Relaxed structures from a DFT study of these cases:
- a 2-atom Zn cluster on TiN(111), with a full layer of NH in the places of the next N
- a single Zn adatom on TiN(111), with a full layer of NH in the places of the next N
- a 3-atom Zn cluster on TiN(111), with a full layer of NH in the places of the next N
- a 4-atom Zn cluster on TiN(111), with a full layer of NH in the places of the next N
- a 5-atom Zn cluster on TiN(111), with a full layer of NH in the places of the next N
- a 6-atom Zn cluster on TiN(111), with a full layer of NH in the places of the next N

They can include metastable forms and reference structures, such as a clean host or a free molecule. Learned potentials proposed many of the starting structures, and made any amorphous part.

A slab (H12N48O12Ti48Zn6), relaxed in r2SCAN+rVV10 with the first 48 atoms held:
126
Lattice="10.3475 0 0 -5.1737 8.9612 0 0 0 28.9" pbc="T T F"
O 1.725 0 2
O 6.898 0 2
O -0.862 1.494 2
O 4.311 1.494 2
O 1.725 2.987 2
O 6.898 2.987 2
O -0.862 4.481 2
O 4.311 4.481 2
O -3.449 5.974 2
O 1.725 5.974 2
O -0.862 7.468 2
O 4.311 7.468 2
Ti 3.449 0 2.95
Ti 8.623 0 2.95
Ti 0.862 1.494 2.95
Ti 6.036 1.494 2.95
Ti -1.725 2.987 2.95
Ti 3.449 2.987 2.95
Ti 0.862 4.481 2.95
Ti 6.036 4.481 2.95
Ti -1.725 5.974 2.95
Ti 3.449 5.974 2.95
Ti -4.312 7.468 2.95
Ti 0.862 7.468 2.95
N 0 0 4.17
N 5.174 0 4.17
N 2.587 1.494 4.17
N 7.761 1.494 4.17
N 0 2.987 4.17
N 5.174 2.987 4.17
N -2.587 4.481 4.17
N 2.587 4.481 4.17
N 0 5.974 4.17
N 5.174 5.974 4.17
N -2.587 7.468 4.17
N 2.587 7.468 4.17
Ti 1.725 0 5.389
Ti 6.898 0 5.389
Ti -0.862 1.494 5.389
Ti 4.311 1.494 5.389
Ti 1.725 2.987 5.389
Ti 6.898 2.987 5.389
Ti -0.862 4.481 5.389
Ti 4.311 4.481 5.389
Ti -3.449 5.974 5.389
Ti 1.725 5.974 5.389
Ti -0.862 7.468 5.389
Ti 4.311 7.468 5.389
N 3.45 0.001 6.605
N 8.622 0.001 6.605
N 0.863 1.495 6.606
N 6.036 1.494 6.606
N -1.724 2.988 6.606
N 3.449 2.987 6.606
N 0.863 4.481 6.606
N 6.036 4.48 6.605
N -1.724 5.974 6.606
N 3.448 5.974 6.606
N -4.312 7.468 6.604
N 0.863 7.468 6.606
Ti 5.172 0 7.823
Ti 2.588 1.492 7.823
Ti 7.762 1.492 7.824
Ti 0 2.988 7.826
Ti 5.174 2.99 7.824
Ti 2.587 4.481 7.826
Ti 7.759 4.48 7.823
Ti 0 5.974 7.825
Ti 5.175 5.974 7.817
Ti -2.587 7.47 7.817
Ti 2.588 7.47 7.823
Ti 5.172 8.96 7.818
N 1.727 0.002 9.04
N 6.899 -0.001 9.046
N -0.864 1.494 9.046
N 4.31 1.494 9.046
N 1.724 2.99 9.049
N 6.899 2.988 9.047
N -0.86 4.479 9.048
N 4.312 4.48 9.046
N 1.723 5.973 9.049
N 6.898 5.971 9.039
N -0.862 7.469 9.045
N 4.309 7.469 9.039
Ti 8.623 0.004 10.287
Ti 0.862 1.494 10.275
Ti 6.036 1.493 10.274
Ti -1.727 2.991 10.286
Ti 3.446 2.985 10.285
Ti 0.862 4.481 10.299
Ti 6.033 4.48 10.288
Ti -1.724 5.974 10.272
Ti 3.45 5.975 10.275
Ti -4.311 7.468 10.255
Ti 0.866 7.467 10.285
Ti -1.722 8.959 10.286
N 5.174 0.001 11.347
N 2.586 1.492 11.348
N 7.758 1.495 11.348
N 5.173 2.986 11.346
N -2.588 4.483 11.348
N -0.004 5.976 11.35
N 5.179 5.98 11.338
N -2.593 7.469 11.334
N 2.588 7.468 11.348
N 5.174 8.955 11.336
N 0 2.985 11.35
N 2.589 4.483 11.351
H 5.215 0.01 12.366
H 2.585 1.496 12.368
H 7.732 1.524 12.367
H 5.164 2.939 12.366
H -0.005 2.956 12.366
H -2.579 4.496 12.368
H 2.619 4.491 12.367
H -0.027 5.997 12.366
H 5.158 6.026 12.361
H -2.598 7.413 12.357
H 2.585 7.455 12.368
H -5.129 8.957 12.359
Zn 8.87 0.273 14.416
Zn 5.609 4.507 14.409
Zn -1.604 8.537 14.405
Zn 1.084 0.137 14.495
Zn -3.068 6.427 14.498
Zn 4.44 6.801 14.507

A slab (H12N48O12Ti48Zn6), relaxed in r2SCAN+rVV10 with the first 48 atoms held:
126
Lattice="10.3475 0 0 -5.1737 8.9612 0 0 0 28.9" pbc="T T F"
O 1.725 0 2
O 6.898 0 2
O -0.862 1.494 2
O 4.311 1.494 2
O 1.725 2.987 2
O 6.898 2.987 2
O -0.862 4.481 2
O 4.311 4.481 2
O -3.449 5.974 2
O 1.725 5.974 2
O -0.862 7.468 2
O 4.311 7.468 2
Ti 3.449 0 2.95
Ti 8.623 0 2.95
Ti 0.862 1.494 2.95
Ti 6.036 1.494 2.95
Ti -1.725 2.987 2.95
Ti 3.449 2.987 2.95
Ti 0.862 4.481 2.95
Ti 6.036 4.481 2.95
Ti -1.725 5.974 2.95
Ti 3.449 5.974 2.95
Ti -4.312 7.468 2.95
Ti 0.862 7.468 2.95
N 0 0 4.17
N 5.174 0 4.17
N 2.587 1.494 4.17
N 7.761 1.494 4.17
N 0 2.987 4.17
N 5.174 2.987 4.17
N -2.587 4.481 4.17
N 2.587 4.481 4.17
N 0 5.974 4.17
N 5.174 5.974 4.17
N -2.587 7.468 4.17
N 2.587 7.468 4.17
Ti 1.725 0 5.389
Ti 6.898 0 5.389
Ti -0.862 1.494 5.389
Ti 4.311 1.494 5.389
Ti 1.725 2.987 5.389
Ti 6.898 2.987 5.389
Ti -0.862 4.481 5.389
Ti 4.311 4.481 5.389
Ti -3.449 5.974 5.389
Ti 1.725 5.974 5.389
Ti -0.862 7.468 5.389
Ti 4.311 7.468 5.389
N 3.45 0.002 6.604
N 8.622 -0.001 6.608
N 0.863 1.494 6.608
N 6.038 1.494 6.606
N -1.724 2.988 6.608
N 3.45 2.987 6.605
N 0.861 4.479 6.607
N 6.037 4.483 6.604
N -1.726 5.975 6.604
N 3.447 5.973 6.605
N -4.312 7.47 6.606
N 0.863 7.465 6.605
Ti 10.342 0.008 7.832
Ti 2.596 1.494 7.824
Ti 7.77 1.492 7.832
Ti -0.004 2.979 7.834
Ti 5.177 2.993 7.818
Ti -2.592 4.489 7.824
Ti 2.588 4.477 7.822
Ti -0.004 5.974 7.822
Ti 5.17 5.973 7.818
Ti -2.583 7.473 7.818
Ti 2.581 7.458 7.827
Ti 0 8.957 7.818
N 1.732 0.005 9.04
N 4.318 1.493 9.045
N 1.731 2.984 9.043
N 6.899 2.996 9.04
N -0.869 4.485 9.043
N -3.453 5.979 9.045
N 1.722 5.97 9.05
N 4.304 7.464 9.039
N 1.725 8.953 9.04
N -0.862 1.494 9.069
N 4.312 4.481 9.051
N -0.863 7.468 9.051
Ti 6.019 1.493 10.233
Ti 0.873 4.5 10.245
Ti -4.303 7.453 10.233
Ti 0.881 1.495 10.274
Ti -1.733 3.004 10.273
Ti 3.445 2.987 10.293
Ti 6.035 4.473 10.297
Ti -1.723 5.97 10.293
Ti 3.457 5.98 10.293
Ti 0.864 7.477 10.293
Ti -1.73 8.956 10.296
Ti 3.443 8.951 10.275
N 5.181 0.008 11.346
N 5.181 2.978 11.345
N 2.579 4.478 11.348
N 0.001 5.966 11.348
N 5.177 5.985 11.346
N -2.598 7.47 11.346
N -0.007 0.011 11.388
N 2.59 1.492 11.357
N 7.774 1.494 11.388
N -0.007 2.976 11.389
N 7.758 4.483 11.357
N 2.587 7.468 11.358
H 7.222 1.502 12.256
H 0.248 3.42 12.273
H -4.898 8.498 12.256
H 5.164 0.055 12.364
H 2.544 1.486 12.377
H 5.179 2.938 12.365
H 7.776 4.44 12.378
H 2.603 4.487 12.364
H -0.003 5.991 12.365
H 5.226 5.994 12.364
H -2.632 7.447 12.365
H 2.609 7.505 12.375
Zn 9.471 1.468 12.737
Zn 6.703 1.78 14.701
Zn -4.443 8.166 14.705
Zn 0.89 1.79 14.837
Zn -1.461 3.173 14.834
Zn 8.974 0.634 15.16

A slab (H12N48O12Ti48Zn6), relaxed in r2SCAN+rVV10 with the first 48 atoms held:
126
Lattice="10.3475 0 0 -5.1737 8.9612 0 0 0 28.9" pbc="T T F"
O 1.725 0 2
O 6.898 0 2
O -0.862 1.494 2
O 4.311 1.494 2
O 1.725 2.987 2
O 6.898 2.987 2
O -0.862 4.481 2
O 4.311 4.481 2
O -3.449 5.974 2
O 1.725 5.974 2
O -0.862 7.468 2
O 4.311 7.468 2
Ti 3.449 0 2.95
Ti 8.623 0 2.95
Ti 0.862 1.494 2.95
Ti 6.036 1.494 2.95
Ti -1.725 2.987 2.95
Ti 3.449 2.987 2.95
Ti 0.862 4.481 2.95
Ti 6.036 4.481 2.95
Ti -1.725 5.974 2.95
Ti 3.449 5.974 2.95
Ti -4.312 7.468 2.95
Ti 0.862 7.468 2.95
N 0 0 4.17
N 5.174 0 4.17
N 2.587 1.494 4.17
N 7.761 1.494 4.17
N 0 2.987 4.17
N 5.174 2.987 4.17
N -2.587 4.481 4.17
N 2.587 4.481 4.17
N 0 5.974 4.17
N 5.174 5.974 4.17
N -2.587 7.468 4.17
N 2.587 7.468 4.17
Ti 1.725 0 5.389
Ti 6.898 0 5.389
Ti -0.862 1.494 5.389
Ti 4.311 1.494 5.389
Ti 1.725 2.987 5.389
Ti 6.898 2.987 5.389
Ti -0.862 4.481 5.389
Ti 4.311 4.481 5.389
Ti -3.449 5.974 5.389
Ti 1.725 5.974 5.389
Ti -0.862 7.468 5.389
Ti 4.311 7.468 5.389
N 3.447 0.001 6.605
N 8.622 -0.001 6.605
N 0.861 1.496 6.607
N 6.037 1.492 6.605
N -1.724 2.987 6.609
N 3.45 2.988 6.605
N 0.862 4.481 6.609
N 6.038 4.48 6.606
N -1.725 5.975 6.609
N 3.45 5.973 6.604
N -4.311 7.47 6.605
N 0.861 7.466 6.607
Ti 5.168 0.002 7.82
Ti 10.343 0 7.821
Ti 2.588 1.498 7.822
Ti 7.756 1.484 7.824
Ti -0.004 2.995 7.836
Ti 5.176 2.982 7.818
Ti -2.579 4.481 7.832
Ti 2.595 4.481 7.824
Ti -0.007 5.966 7.833
Ti 5.175 5.977 7.817
Ti -2.593 7.478 7.825
Ti 2.59 7.462 7.82
N 1.721 0.006 9.049
N 9.478 1.49 9.044
N 1.73 2.991 9.043
N 6.899 2.979 9.04
N 4.318 4.481 9.044
N -3.448 5.981 9.039
N 1.731 5.97 9.04
N -0.87 7.472 9.041
N 4.31 7.468 9.049
N 1.721 8.957 9.046
N 4.311 1.494 9.051
N -0.862 4.48 9.071
Ti 0.872 1.476 10.245
Ti 6.017 4.483 10.236
Ti 0.872 7.485 10.237
Ti 8.624 0.006 10.298
Ti 6.033 1.503 10.292
Ti 3.443 2.986 10.288
Ti 8.615 2.973 10.276
Ti 0.884 4.483 10.274
Ti -1.732 5.987 10.276
Ti 3.444 5.979 10.296
Ti 6.035 7.459 10.287
Ti -1.72 8.955 10.296
N 0.002 0.008 11.349
N 2.577 1.497 11.35
N 5.181 2.995 11.347
N 5.18 5.967 11.344
N 2.577 7.466 11.345
N 0.002 8.953 11.348
N 7.757 1.492 11.357
N -0.007 3.001 11.393
N -2.575 4.482 11.389
N 2.589 4.482 11.357
N -0.005 5.964 11.387
N -2.59 7.467 11.358
H 0.281 2.562 12.27
H 7.222 4.475 12.257
H 0.273 6.422 12.262
H 2.593 1.492 12.366
H 7.761 1.544 12.376
H 5.162 3.028 12.364
H 2.557 4.481 12.377
H 5.181 5.935 12.365
H -2.59 7.418 12.375
H 2.553 7.461 12.367
H 5.186 8.932 12.364
H 0.046 8.958 12.364
Zn -0.876 4.488 12.738
Zn 1.34 6.212 14.625
Zn 6.738 5.061 14.686
Zn 8.432 3.107 14.864
Zn 0.702 3.732 14.906
Zn -1.109 5.533 15.132

A slab (H12N48O12Ti48Zn6), relaxed in RPBE with the first 48 atoms held:
126
Lattice="10.3475 0 0 -5.1737 8.9612 0 0 0 28.9" pbc="T T F"
O 1.725 0 2
O 6.898 0 2
O -0.862 1.494 2
O 4.311 1.494 2
O 1.725 2.987 2
O 6.898 2.987 2
O -0.862 4.481 2
O 4.311 4.481 2
O -3.449 5.974 2
O 1.725 5.974 2
O -0.862 7.468 2
O 4.311 7.468 2
Ti 3.449 0 2.95
Ti 8.623 0 2.95
Ti 0.862 1.494 2.95
Ti 6.036 1.494 2.95
Ti -1.725 2.987 2.95
Ti 3.449 2.987 2.95
Ti 0.862 4.481 2.95
Ti 6.036 4.481 2.95
Ti -1.725 5.974 2.95
Ti 3.449 5.974 2.95
Ti -4.312 7.468 2.95
Ti 0.862 7.468 2.95
N 0 0 4.17
N 5.174 0 4.17
N 2.587 1.494 4.17
N 7.761 1.494 4.17
N 0 2.987 4.17
N 5.174 2.987 4.17
N -2.587 4.481 4.17
N 2.587 4.481 4.17
N 0 5.974 4.17
N 5.174 5.974 4.17
N -2.587 7.468 4.17
N 2.587 7.468 4.17
Ti 1.725 0 5.389
Ti 6.898 0 5.389
Ti -0.862 1.494 5.389
Ti 4.311 1.494 5.389
Ti 1.725 2.987 5.389
Ti 6.898 2.987 5.389
Ti -0.862 4.481 5.389
Ti 4.311 4.481 5.389
Ti -3.449 5.974 5.389
Ti 1.725 5.974 5.389
Ti -0.862 7.468 5.389
Ti 4.311 7.468 5.389
N 3.45 0 6.638
N 8.623 0.001 6.638
N 0.862 1.495 6.639
N 6.036 1.494 6.639
N -1.724 2.987 6.639
N 3.449 2.987 6.639
N 0.862 4.481 6.639
N 6.036 4.48 6.639
N -1.724 5.973 6.639
N 3.448 5.974 6.639
N -4.311 7.468 6.638
N 0.863 7.467 6.639
Ti 5.173 0 7.882
Ti 2.587 1.493 7.881
Ti 7.761 1.493 7.882
Ti 0 2.987 7.884
Ti 5.174 2.988 7.882
Ti -2.587 4.48 7.881
Ti 2.587 4.481 7.883
Ti -0.001 5.974 7.883
Ti 5.174 5.975 7.879
Ti -2.588 7.468 7.879
Ti 2.587 7.468 7.881
Ti -5.174 8.96 7.879
N 1.725 0 9.118
N 6.898 0 9.123
N -0.862 1.493 9.122
N 4.313 1.494 9.122
N 1.726 2.986 9.124
N 6.898 2.986 9.123
N -0.864 4.48 9.124
N 4.312 4.481 9.121
N -3.449 5.973 9.118
N 1.723 5.976 9.123
N -0.863 7.468 9.121
N 4.311 7.468 9.119
Ti 8.624 0.001 10.374
Ti 0.862 1.492 10.373
Ti 6.036 1.494 10.378
Ti 3.449 2.984 10.376
Ti 8.621 2.988 10.378
Ti 0.861 4.48 10.378
Ti 6.034 4.481 10.373
Ti -1.726 5.976 10.373
Ti 3.45 5.974 10.373
Ti -4.311 7.467 10.366
Ti 0.865 7.469 10.378
Ti -1.724 8.959 10.373
N 5.172 0.001 11.474
N 2.587 1.493 11.47
N 7.761 1.491 11.474
N 0 2.985 11.472
N 5.174 2.989 11.473
N 2.587 4.48 11.47
N 7.759 4.481 11.471
N -0.001 5.974 11.473
N 5.175 5.975 11.466
N -2.589 7.47 11.467
N 2.588 7.468 11.472
N 5.174 8.958 11.467
H 5.17 0 12.494
H 2.59 1.488 12.491
H 7.764 1.489 12.494
H 0.003 2.965 12.493
H 5.174 2.992 12.494
H 2.595 4.481 12.49
H 7.753 4.487 12.492
H -0.014 5.983 12.494
H 5.169 5.99 12.486
H -2.601 7.46 12.487
H 2.593 7.472 12.493
H -5.154 8.953 12.488
Zn 0.724 0.357 15.777
Zn -2.67 6.706 15.754
Zn 3.61 0.409 15.94
Zn 4.533 6.494 15.86
Zn 6.265 4.196 15.976
Zn 3.047 8.957 16.087

A slab (H12N48O12Ti48Zn6), relaxed in PBEsol with the first 48 atoms held:
126
Lattice="10.3475 0 0 -5.1737 8.9612 0 0 0 28.9" pbc="T T F"
O 1.725 0 2
O 6.898 0 2
O -0.862 1.494 2
O 4.311 1.494 2
O 1.725 2.987 2
O 6.898 2.987 2
O -0.862 4.481 2
O 4.311 4.481 2
O -3.449 5.974 2
O 1.725 5.974 2
O -0.862 7.468 2
O 4.311 7.468 2
Ti 3.449 0 2.95
Ti 8.623 0 2.95
Ti 0.862 1.494 2.95
Ti 6.036 1.494 2.95
Ti -1.725 2.987 2.95
Ti 3.449 2.987 2.95
Ti 0.862 4.481 2.95
Ti 6.036 4.481 2.95
Ti -1.725 5.974 2.95
Ti 3.449 5.974 2.95
Ti -4.312 7.468 2.95
Ti 0.862 7.468 2.95
N 0 0 4.17
N 5.174 0 4.17
N 2.587 1.494 4.17
N 7.761 1.494 4.17
N 0 2.987 4.17
N 5.174 2.987 4.17
N -2.587 4.481 4.17
N 2.587 4.481 4.17
N 0 5.974 4.17
N 5.174 5.974 4.17
N -2.587 7.468 4.17
N 2.587 7.468 4.17
Ti 1.725 0 5.389
Ti 6.898 0 5.389
Ti -0.862 1.494 5.389
Ti 4.311 1.494 5.389
Ti 1.725 2.987 5.389
Ti 6.898 2.987 5.389
Ti -0.862 4.481 5.389
Ti 4.311 4.481 5.389
Ti -3.449 5.974 5.389
Ti 1.725 5.974 5.389
Ti -0.862 7.468 5.389
Ti 4.311 7.468 5.389
N 3.45 0.001 6.591
N 8.622 0.001 6.591
N 0.863 1.495 6.592
N 6.036 1.493 6.593
N -1.724 2.987 6.592
N 3.449 2.987 6.593
N 0.862 4.481 6.593
N 6.036 4.479 6.591
N -1.723 5.973 6.592
N 3.448 5.974 6.592
N -4.311 7.468 6.59
N 0.862 7.468 6.592
Ti 5.172 0 7.804
Ti 2.588 1.493 7.802
Ti 7.762 1.492 7.803
Ti 0 2.987 7.805
Ti 5.175 2.989 7.803
Ti 2.587 4.481 7.805
Ti 7.76 4.48 7.801
Ti 0 5.975 7.805
Ti 5.176 5.974 7.794
Ti -2.588 7.469 7.794
Ti 2.587 7.469 7.801
Ti 5.173 8.959 7.794
N 1.727 0.001 9.005
N -0.864 1.495 9.013
N 4.31 1.494 9.016
N 1.725 2.99 9.017
N 6.899 2.987 9.015
N -0.861 4.479 9.017
N 4.311 4.479 9.013
N -3.449 5.972 9.005
N 1.722 5.974 9.017
N -0.861 7.469 9.014
N 4.309 7.469 9.005
N 1.724 8.96 9.015
Ti 8.625 0.004 10.237
Ti 0.862 1.493 10.227
Ti 6.036 1.494 10.236
Ti -1.728 2.993 10.243
Ti 3.446 2.982 10.243
Ti 6.032 4.481 10.238
Ti -1.726 5.975 10.227
Ti 3.451 5.974 10.227
Ti -4.312 7.468 10.209
Ti 0.869 7.467 10.244
Ti -1.724 8.956 10.24
Ti 0.863 4.481 10.254
N 5.175 0 11.304
N 2.584 1.49 11.305
N 7.761 1.494 11.304
N 0 2.984 11.305
N 5.173 2.986 11.304
N -2.589 4.485 11.305
N 2.59 4.482 11.305
N -0.002 5.975 11.306
N 5.178 5.978 11.294
N -2.594 7.469 11.297
N 2.592 7.468 11.305
N 5.175 8.956 11.294
H 5.191 0.009 12.335
H 2.56 1.467 12.335
H 7.747 1.502 12.335
H -0.004 2.938 12.329
H 5.171 2.97 12.335
H -2.6 4.515 12.335
H 2.633 4.505 12.329
H -0.042 6 12.33
H 5.16 6.024 12.331
H -2.639 7.416 12.333
H 2.626 7.464 12.336
H -5.119 8.956 12.33
Zn 8.867 0.281 14.316
Zn 5.688 4.538 14.311
Zn -1.58 8.618 14.309
Zn 4.511 6.83 14.443
Zn 1.092 0.159 14.452
Zn -3.004 6.474 14.456

A slab (H12N48O12Ti48Zn6), relaxed in RPBE with the first 48 atoms held:
126
Lattice="10.3475 0 0 -5.1737 8.9612 0 0 0 28.9" pbc="T T F"
O 1.725 0 2
O 6.898 0 2
O -0.862 1.494 2
O 4.311 1.494 2
O 1.725 2.987 2
O 6.898 2.987 2
O -0.862 4.481 2
O 4.311 4.481 2
O -3.449 5.974 2
O 1.725 5.974 2
O -0.862 7.468 2
O 4.311 7.468 2
Ti 3.449 0 2.95
Ti 8.623 0 2.95
Ti 0.862 1.494 2.95
Ti 6.036 1.494 2.95
Ti -1.725 2.987 2.95
Ti 3.449 2.987 2.95
Ti 0.862 4.481 2.95
Ti 6.036 4.481 2.95
Ti -1.725 5.974 2.95
Ti 3.449 5.974 2.95
Ti -4.312 7.468 2.95
Ti 0.862 7.468 2.95
N 0 0 4.17
N 5.174 0 4.17
N 2.587 1.494 4.17
N 7.761 1.494 4.17
N 0 2.987 4.17
N 5.174 2.987 4.17
N -2.587 4.481 4.17
N 2.587 4.481 4.17
N 0 5.974 4.17
N 5.174 5.974 4.17
N -2.587 7.468 4.17
N 2.587 7.468 4.17
Ti 1.725 0 5.389
Ti 6.898 0 5.389
Ti -0.862 1.494 5.389
Ti 4.311 1.494 5.389
Ti 1.725 2.987 5.389
Ti 6.898 2.987 5.389
Ti -0.862 4.481 5.389
Ti 4.311 4.481 5.389
Ti -3.449 5.974 5.389
Ti 1.725 5.974 5.389
Ti -0.862 7.468 5.389
Ti 4.311 7.468 5.389
N 3.449 0 6.639
N 8.623 0 6.639
N 0.863 1.494 6.639
N 6.036 1.494 6.64
N -1.725 2.987 6.639
N 3.449 2.987 6.639
N 0.863 4.481 6.639
N 6.036 4.481 6.639
N -1.724 5.974 6.639
N 3.449 5.974 6.64
N -4.312 7.468 6.639
N 0.862 7.468 6.639
Ti 0 0 7.882
Ti 5.174 0 7.882
Ti 2.587 1.494 7.882
Ti 7.761 1.494 7.882
Ti 0 2.987 7.881
Ti 5.173 2.987 7.881
Ti -2.587 4.481 7.881
Ti 2.587 4.481 7.883
Ti 0 5.975 7.881
Ti 5.174 5.975 7.882
Ti -2.587 7.468 7.882
Ti 2.587 7.467 7.882
N 1.724 0 9.123
N 6.898 0 9.122
N -0.863 1.494 9.122
N 4.311 1.494 9.123
N 1.725 2.987 9.122
N 6.898 2.987 9.122
N -0.862 4.481 9.121
N 4.311 4.481 9.123
N -3.45 5.975 9.122
N 1.725 5.974 9.123
N -0.862 7.468 9.123
N 4.311 7.468 9.123
Ti 3.449 0 10.373
Ti 8.622 0.001 10.373
Ti 0.862 1.494 10.374
Ti 6.035 1.495 10.373
Ti -1.724 2.988 10.374
Ti 3.449 2.987 10.375
Ti 0.862 4.481 10.373
Ti 6.036 4.481 10.371
Ti -1.724 5.974 10.372
Ti 3.449 5.975 10.374
Ti -4.312 7.467 10.375
Ti 0.862 7.468 10.375
N -0.001 0.001 11.472
N 5.174 0 11.471
N 2.586 1.494 11.472
N 7.76 1.494 11.471
N -0.001 2.987 11.47
N 5.174 2.987 11.472
N -2.586 4.481 11.469
N 2.585 4.481 11.472
N -0.001 5.974 11.471
N 5.173 5.974 11.472
N -2.587 7.468 11.471
N 2.586 7.468 11.472
H 5.173 0.005 12.491
H 10.344 0.001 12.492
H 2.585 1.496 12.492
H 7.761 1.494 12.491
H 0.001 2.992 12.491
H 5.178 2.989 12.493
H -2.578 4.484 12.489
H 2.585 4.483 12.493
H -0.003 5.968 12.492
H 5.175 5.971 12.493
H -2.581 7.464 12.491
H 2.588 7.469 12.492
Zn -1.308 4.385 15.632
Zn 6.234 4.462 16.773
Zn 0.447 6.473 16.881
Zn 7.913 2.078 17.021
Zn 1.096 3.627 17.103
Zn -1.429 4.544 18.293

A slab (H12N48O12Ti48Zn6), relaxed in PBEsol with the first 48 atoms held:
126
Lattice="10.3475 0 0 -5.1737 8.9612 0 0 0 28.9" pbc="T T F"
O 1.725 0 2
O 6.898 0 2
O -0.862 1.494 2
O 4.311 1.494 2
O 1.725 2.987 2
O 6.898 2.987 2
O -0.862 4.481 2
O 4.311 4.481 2
O -3.449 5.974 2
O 1.725 5.974 2
O -0.862 7.468 2
O 4.311 7.468 2
Ti 3.449 0 2.95
Ti 8.623 0 2.95
Ti 0.862 1.494 2.95
Ti 6.036 1.494 2.95
Ti -1.725 2.987 2.95
Ti 3.449 2.987 2.95
Ti 0.862 4.481 2.95
Ti 6.036 4.481 2.95
Ti -1.725 5.974 2.95
Ti 3.449 5.974 2.95
Ti -4.312 7.468 2.95
Ti 0.862 7.468 2.95
N 0 0 4.17
N 5.174 0 4.17
N 2.587 1.494 4.17
N 7.761 1.494 4.17
N 0 2.987 4.17
N 5.174 2.987 4.17
N -2.587 4.481 4.17
N 2.587 4.481 4.17
N 0 5.974 4.17
N 5.174 5.974 4.17
N -2.587 7.468 4.17
N 2.587 7.468 4.17
Ti 1.725 0 5.389
Ti 6.898 0 5.389
Ti -0.862 1.494 5.389
Ti 4.311 1.494 5.389
Ti 1.725 2.987 5.389
Ti 6.898 2.987 5.389
Ti -0.862 4.481 5.389
Ti 4.311 4.481 5.389
Ti -3.449 5.974 5.389
Ti 1.725 5.974 5.389
Ti -0.862 7.468 5.389
Ti 4.311 7.468 5.389
N 3.448 0.001 6.592
N 8.622 0 6.592
N 0.861 1.495 6.594
N 6.037 1.492 6.591
N -1.724 2.987 6.595
N 3.45 2.988 6.591
N 0.862 4.481 6.595
N 6.038 4.48 6.592
N -1.725 5.975 6.595
N 3.449 5.973 6.591
N -4.311 7.469 6.591
N 0.861 7.466 6.593
Ti 5.169 0.003 7.798
Ti 10.343 -0.001 7.801
Ti 2.589 1.498 7.8
Ti 7.757 1.485 7.803
Ti -0.004 2.994 7.814
Ti 5.175 2.982 7.797
Ti -2.58 4.481 7.81
Ti 2.595 4.481 7.803
Ti -0.006 5.967 7.81
Ti 5.173 5.978 7.796
Ti -2.592 7.477 7.804
Ti 2.591 7.463 7.799
N 1.722 0.005 9.016
N 4.311 1.494 9.018
N 9.478 1.49 9.012
N 1.73 2.99 9.01
N 6.9 2.98 9.007
N -0.862 4.48 9.038
N 4.317 4.481 9.012
N -3.448 5.981 9.005
N 1.731 5.971 9.007
N -0.869 7.472 9.008
N 4.31 7.468 9.018
N 1.722 8.957 9.014
Ti 0.873 1.474 10.2
Ti 6.034 1.504 10.244
Ti 3.442 2.986 10.242
Ti 8.615 2.974 10.233
Ti 0.883 4.483 10.229
Ti 6.016 4.483 10.189
Ti -1.73 5.987 10.232
Ti 3.444 5.98 10.249
Ti 0.873 7.486 10.191
Ti 6.035 7.457 10.239
Ti -1.72 8.955 10.247
Ti 8.624 0.006 10.252
N 0.003 0.007 11.304
N 2.577 1.497 11.306
N 7.757 1.494 11.316
N 5.181 2.996 11.302
N -2.579 4.483 11.347
N 2.587 4.482 11.315
N -0.003 5.966 11.345
N 5.181 5.967 11.302
N -2.589 7.467 11.314
N 2.576 7.466 11.304
N 0.002 8.953 11.303
N -0.005 3 11.351
H 0.294 2.557 12.236
H 7.207 4.485 12.224
H 0.292 6.425 12.23
H 2.596 1.489 12.33
H 7.769 1.56 12.344
H 5.17 3.035 12.328
H 2.532 4.487 12.345
H 5.194 5.926 12.332
H -2.586 7.402 12.339
H 2.541 7.448 12.336
H 5.189 8.925 12.327
H 0.05 8.957 12.327
Zn -0.879 4.489 12.67
Zn 1.328 6.207 14.522
Zn 6.735 5.045 14.588
Zn 8.427 3.093 14.796
Zn 0.699 3.726 14.841
Zn -1.119 5.534 15.069
